La5P3Te (C2/m) by HSE → volume 30 Å³ per atom
indium vanadium telluride (InVTe3) (P2_1/m) by r²SCAN+rVV10 → volume 30 Å³ per atom
HfAsN3 (C2/m) by r²SCAN → volume 12 Å³ per atom
manganese bismuth telluride (Mn2BiTe) (Pnma) by r²SCAN → volume 24 Å³ per atom
MgZnBeO3 (Pbca) by r²SCAN → volume 10 Å³ per atom
ruthenium nitride (RuN2) (Pnnm) by r²SCAN → volume 9 Å³ per atom
CoGaSe3 (Cmc21) by r²SCAN+rVV10 → volume 21 Å³ per atom
magnesium scandium oxide (MgSc2O4) (P-1) by r²SCAN+U → volume 11 Å³ per atom
magnesium tantalum oxide (MgTaO) (R-3m) by r²SCAN → volume 13 Å³ per atom
copper oxide (Cu2O3) (Cmmm) by r²SCAN → volume 10 Å³ per atom
cobalt nickel boride (Co2Ni4B) (P4/mbm) by r²SCAN → volume 10 Å³ per atom
LaMoN3 (R3c) by GGA-PBEsol → volume 13 Å³ per atom
Li2CrSi4O10 (P-1) by r²SCAN+U+rVV10 → volume 13 Å³ per atom
ScNb2Pd (P4/mmm) by r²SCAN → volume 18 Å³ per atom
indium selenide (In5Se6) (C2/m) by r²SCAN+rVV10 → volume 25 Å³ per atom
TaFe2As3 (P-6m2) by r²SCAN+rVV10 → volume 16 Å³ per atom